## a free-standing (001) film of 6 cation layers cut from tetragonal (P42/nmc) HfO2, indexed on a 3.6 × 3.6 × 5.2 Å cell, at -1.5% biaxial strain, bare
r2SCAN+rVV10 results
remark: not checked against measurements
average surface M–O_2c bond length: 2.00 Å
mean Bader charge of 2-coordinate oxygen at the surface: -1.26 e
average surface M–O_4c bond length: 2.22 Å
mean Bader charge of 4-coordinate oxygen at the surface: -1.32 e

## antipolar o-ZrO<sub>2</sub> (201) film (Pbca, freestanding, 8 cation layers thick), indexed with a = 10.1 Å, b = 5.3 Å, c = 5.1 Å, coverage of 3 H<sub>2</sub>O per 75 Å² on each surface
r2SCAN+rVV10 results
remark: not checked against measurements
average surface M–O_2c bond length: 2.03 Å
mean Bader charge of 2-coordinate oxygen at the surface: -1.30 e
average surface M–O_3c bond length: 2.12 Å
mean Bader charge of 3-coordinate oxygen at the surface: -1.31 e
average M–OH bond length for surface OH coordinated to 1 cation: 2.07 Å
mean Bader charge q<sub>B</sub> of surface OH ligands bound to 1 metal centre: -0.68 e

## Pca2_1 Hf<sub>0.5</sub>Zr<sub>0.5</sub>O<sub>2</sub> (010) slab in vacuum (8 cation layers), polar axis along c, alternating Hf and Zr planes, clean surfaces
r2SCAN+rVV10 results
remark: not checked against measurements
average surface M–O_2c bond length: 1.98 Å
mean Bader charge of 2-coordinate oxygen at the surface: -1.23 e
average surface M–O_4c bond length: 2.22 Å
mean Bader charge of 4-coordinate oxygen at the surface: -1.37 e